First-principles data

MgInAlO$_4$ [R3m, No. 160], V$_{\mathrm{O}}$ (q = 0) defect (next to 3 Al), periodic cell with 28 atoms
functional: DFT (PBEsol)
average nearest-neighbor outward relaxation at the defect site: -0.013 Å
maximum displacement of a host atom from its unrelaxed position: 0.067 Å

TiGeO4 [Cmmm]
functional: DFT (PBEsol)
V/N: 10 Å³ per atom

FeCo, film, in (110) orientation,, roughly 10 angstroms thick
functional: DFT (PBEsol)
calculated bandgap energy: 0.0 eV

MnNi$_2$Pd$_3$Ge$_3$ [Amm2, No. 38]
functional: DFT (PBEsol)
average bond length from Ni to its 13 closest atoms: 2.763 Å

Mo$_4$S$_3$Se$_3$Te$_2$ [P3m1, No. 156], Sb$_{\mathrm{Mo}}$ defect (site 2 of 4), 8.33% Sb doping
functional: DFT-LDA
remark: doubtful
total spin magnetic moment of the cell: 0.058 μB
max. atomic spin moment m$_s$: 0.015 μB

1T-PtSSe, 2D sheet, 5-layer
functional: DFT-LDA
remark: doubtful
mean density of states in a window of roughly ±0.2 eV centred on E$_F$: 0.171 states/eV per atom

AgSe [F$\bar{4}$3m, No. 216], Cd$_{\mathrm{Ag}}$ defect, 1-in-16 replacement
functional: DFT (PBE)
lattice constant a: 5.979 Å
avg. dopant–NN distance (4 neighbors): 2.674 Å
change in average atomic volume: 0.759 %

Th4As3PTe4 [I-42m]
functional: r2SCAN+SOC
V/N: 27 Å³ per atom

Bi$_2$Sb$_2$Se$_3$TeS$_2$ [Pm, No. 6]
functional: PBE+D3(BJ)
mixing enthalpy with respect to Pm Bi$_2$Sb$_2$Se$_3$Te$_3$ and Pm Bi$_2$Sb$_2$Se$_3$S$_3$: 0.332 meV atom⁻¹

Hf$_2$ZrS$_3$Se$_3$ [P3m1, No. 156]
functional: rev-vdW-DF2
calculated electronic gap between occupied and empty levels: 0.106 eV

InScO$_3$ (100) surface [C2/m, No. 12], thickness t = 23.0 Å
functional: DFT (PBEsol)
IP: 6.2 eV

MnFeNi (11$\bar{2}$0) surface [P3m1, No. 156], thickness t = 4.9 Å
functional: DFT (PBE)
remark: doubtful: it includes the strain energy of another functional's geometry
γ$_{surf}$: 2.8 J/m2

ordered Sc$_{0.5}$Al$_{0.5}$N [C2/m, No. 12], +1% in-plane biaxial strain, (001)-oriented (pseudocubic {311})
functional: HSE06 hybrid DFT
calculated widest gap in the density of states around E$_F$: 1.869 eV
calculated electronic gap between occupied and empty levels: 1.869 eV

ordered GaAs$_{0.6}$Sb$_{0.4}$ [Cm, No. 8]
functional: PBE+D3
calculated electronic gap between occupied and empty levels: 0.023 eV

NiCu$_3$ (110) surface [Pmmm, No. 47], thickness t = 6.2 Å
functional: r2SCAN meta-GGA
remark: doubtful
mean density of states in a window of roughly ±0.2 eV centred on E$_F$: 0.463 states/eV per atom

PbFCl-type gadolinium oxybromide, Se$_{\mathrm{Br}}$ defect, 1-in-8 replacement
functional: DFT (PBE)
lattice constant a: 3.912 Å
cell length c: 8.962 Å
avg. dopant–NN distance (18 neighbors): 3.779 Å
change in average atomic volume: -1.282 %